Simulation summary

According to r2SCAN+rVV10, InNbO3 (space group R-3, no. 148) has a V/N of 16.8 A^3/atom. According to HSE06, as a correction to r2SCAN+rVV10, the (11-20) surface of CdAl4Sb4S (space group R3m) has an IP (HSE06) of 5.13 eV and an E_vac − E_CBM (HSE06, most stable face) of 3.72 eV.